{"compound": "Nb2ReV", "space_group": "#10", "system": "+2% [010] uniaxial strain", "method": "rev-vdW-DF2", "DOS within ~0.2 eV of EF [states/eV per atom]": 0.762, "avg. Fermi velocity vF [10⁵ m/s]": 4.927}
{"compound": "AgAuPd2Sn2", "space_group": "#156", "method": "LDA", "DOS within ~0.2 eV of EF [states/eV per atom]": 0.333}
{"compound": "TaMo3N4", "space_group": "P-3m1", "method": "RPBE", "DOS within ~0.2 eV of EF [states/eV per atom]": 0.373}
{"compound": "CSeZn3", "space_group": "#156", "method": "PBEsol", "DOS within ~0.2 eV of EF [states/eV per atom]": 0.087}
{"compound": "PbS2Se2Ti", "space_group": "#156", "system": "(0001) biaxial strain, ε = +1.5%", "method": "r²SCAN+rVV10", "DOS within ~0.2 eV of EF [states/eV per atom]": 0.168}
{"compound": "C3Si5", "space_group": "#6", "system": "-1% [100] uniaxial strain", "method": "rSCAN", "DOS within ~0.2 eV of EF [states/eV per atom]": 0.120}
{"compound": "Si7C", "space_group": "P-43m", "system": "-3% biaxial strain in the (001) plane", "method": "r²SCAN", "DOS within ~0.2 eV of EF [states/eV per atom]": 0.048, "strain energy [meV per atom]": 21.75, "avg. in-plane stress (+ = tension) [GPa]": -7.059}
{"compound": "MoSe4Ta", "space_group": "#187", "method": "revPBE", "DOS within ~0.2 eV of EF [states/eV per atom]": 0.420}
{"compound": "Ir2Ni3RuSi3", "space_group": "#38", "method": "PBEsol", "DOS within ~0.2 eV of EF [states/eV per atom]": 0.503}
{"compound": "AgCZr2", "space_group": "#194", "method": "LDA", "DOS within ~0.2 eV of EF [states/eV per atom]": 0.810}
{"compound": "InPbPt", "space_group": "#74", "method": "LDA", "DOS within ~0.2 eV of EF [states/eV per atom]": 0.268}
{"compound": "Mo3Se4Te4Ti", "system": "2D slab", "method": "PBE", "DOS within ~0.2 eV of EF [states/eV per atom]": 0.386}
{"compound": "Ag2Al3Cu2", "space_group": "#107", "system": "(001) plane strained biaxially by +1%, remaining dimensions unchanged", "method": "PBEsol", "DOS within ~0.2 eV of EF [states/eV per atom]": 0.235, "strain energy [meV per atom]": 1.936, "avg. in-plane stress (+ = tension) [GPa]": 2.227}
{"compound": "B4Fe2NiPt", "space_group": "#6", "system": "(001) biaxial strain, ε = -1%", "method": "PBEsol", "DOS within ~0.2 eV of EF [states/eV per atom]": 0.380, "spin polarisation near the Fermi level [%]": -37.10, "maximum local spin moment [μB]": 0.627, "strain energy [meV per atom]": 1.568, "avg. in-plane stress (+ = tension) [GPa]": -2.967}
{"compound": "Hf4N5Nb", "space_group": "#139", "method": "vdW-DF", "DOS within ~0.2 eV of EF [states/eV per atom]": 0.311}
{"compound": "S3SeTiW", "space_group": "#156", "method": "rev-vdW-DF2", "DOS within ~0.2 eV of EF [states/eV per atom]": 0.282}
{"compound": "Pb2TiNbO6", "space_group": "P4/mmm", "system": "+4.5% shear strain between [100] and [001]", "method": "LAK", "DOS within ~0.2 eV of EF [states/eV per atom]": 0.240}
{"compound": "ordered Hf0.5Zr0.5NiSi2", "space_group": "#6", "system": "(001) biaxial strain, ε = -0.75%", "method": "PBE", "DOS within ~0.2 eV of EF [states/eV per atom]": 0.267}
{"compound": "PbS2Zn", "space_group": "#99", "system": "4 GPa", "method": "LDA", "remark": "doubtful", "DOS within ~0.2 eV of EF [states/eV per atom]": 0.155}
{"compound": "cubic perovskite europium titanate", "method": "r²SCAN+rVV10", "remark": "doubtful", "DOS within ~0.2 eV of EF [states/eV per atom]": 0.706, "spin polarisation near the Fermi level [%]": 74.79}
{"compound": "NbS4V", "space_group": "#187", "system": "(0001) biaxial strain, ε = -1.2%", "method": "rVV10", "DOS within ~0.2 eV of EF [states/eV per atom]": 0.596, "spin polarisation near the Fermi level [%]": -15.98, "maximum local spin moment [μB]": 0.802, "strain energy [meV per atom]": 3.367, "avg. in-plane stress (+ = tension) [GPa]": -2.575}
{"compound": "ordered Cs0.5Rb0.5", "space_group": "#123", "system": "(100) biaxial strain, ε = +2%", "method": "r²SCAN", "DOS within ~0.2 eV of EF [states/eV per atom]": 0.890, "avg. Fermi velocity vF [10⁵ m/s]": 5.104}
{"compound": "Ag3Nb", "space_group": "#221", "method": "PBE", "DOS within ~0.2 eV of EF [states/eV per atom]": 2.160, "avg. Fermi velocity vF [10⁵ m/s]": 1.817}
{"compound": "Co2NiSi6", "space_group": "#139", "system": "-1% [100] uniaxial strain", "method": "r²SCAN", "DOS within ~0.2 eV of EF [states/eV per atom]": 0.230, "strain energy [meV per atom]": 0.948, "uniaxial tensile stress (negative in compression) [GPa]": -2.339}